First-principles data

3-atom Ag cluster on the Ir(111) surface, unreacted with the surface by RPBE (remark: the same calculation in r2SCAN+rVV10 missed its lab check) -> energy of the heaped or upright form less the flat-lying form 0.71 eV
Al3 Sc1 (Pm-3m), Cu replacing Al (Cu_Al) by PBEsol + defect scattering theory (remark: not checked against measurements) -> dilute-limit defect resistivity per at.% 3.92 μΩ cm per at.%